Computed values

* ordered In0.75Ga0.25P (Cmmm, No. 65): r2SCAN meta-GGA average volume per atom 19.8 Å³/atom